Computed values

We ran PBEsol on the (010) surface of Sc3FeC4 (Immm) (6.5 Å film) and found that its DOS within ~0.2 eV of EF is 0.626 states/eV per atom, its spin polarisation near the Fermi level is -21.96 % and its maximum local spin moment is 1.137 μ_B.
When InSnTe (R-3m) is calculated with PET-OMAD-S+D3(BJ) (machine-learned potential), the B0 is 33 GPa.
When a neutral P-on-S antisite in NaPdPS4 (Fmmm) (28-atom cell) is calculated with MS2, the net magnetic moment of the simulation cell (spin only) is 1 μ_B and the maximum local spin moment is 0.275 μ_B.
When orthorhombic Au₃LaPt (#44) is calculated with PBEsol (remark: doubtful: the cell and its end members may not have kept one structure), the alloy formation enthalpy from the I4/mmm parent compounds LaAu₄ and LaPt₄ is -3.176 meV per atom.
We ran r2SCAN+rVV10 on Bi substituting for C in AgNCO (P21/m) (1 in 8) (remark: doubtful) and found that its ΔE_sub is 3.63 eV.
We ran AM05 on Ni_Zn in tetragonal CFeLa₂Zn (#123) (1 of 6 replaced) and found that its spin polarisation near the Fermi level is -20.24 % and its maximum local spin moment is 0.747 μ_B.
When Ag_Pb in pyrite-type O₂Pb (#205) (1 of 8 replaced) is calculated with HSE06 (remark: doubtful: it includes the strain energy of another functional's geometry), the ΔE_sub is 5.20 eV.
We ran HSE06 on tetragonal MgPt₂SnSr (100) (#119) (4.3 Å thick film) and found that its calculated VBM–CBM gap is 0.00 eV.